Computed values

Crystal; Symmetry; Theory; Result
BaPtZn; P6_3/mmc; r²SCAN; net magnetization 0.0 μB/atom
Ge2HoMn6Sn4; P6/mmm; r²SCAN; bulk modulus B_0 67 GPa